At the r2SCAN meta-GGA level, a (110)-oriented surface of monoclinic Al5C20N4PSi18 (space group Pm) (remark: may be polar) shows a surface energy of 3.06 J/m2.